Calculated properties

| Compound | Symmetry | Theory | Spin splitting of the valence band [meV] | Valence-band spin-splitting coefficient α [eV Å] | Conduction-band spin splitting [meV] | CB spin-splitting coefficient α [eV Å] |
|---|---|---|---|---|---|---|
| WYN$_{3}$ | C2/c | r2SCAN with spin–orbit coupling | 0.00 | 0.00 | 0.00 | 0.00 |